Calculated properties

[PBEsol] W2MoVO8 [Cmmm] (remark: doubtful): formation enthalpy = -2.11 eV per atom